Calculated properties

RbNbI₄Cl₂ in P1̄ was studied in LDA (remark: doubtful: the cell and its end members may not have kept one structure), where its energy of mixing from RbNbCl6 and RbNbI6 in the R-3 structure equals 0.587 meV/atom.